Computed values

CdGePBi (I212121); r2SCAN meta-GGA (remark: without LO-TO splitting); top zone-centre optical mode: 318 cm^-1
orthorhombic CuSrO<sub>2</sub>; PET-OMAD-S (machine-learned potential); lowest zone-center optical phonon frequency (negative if imaginary): 84.50 cm^-1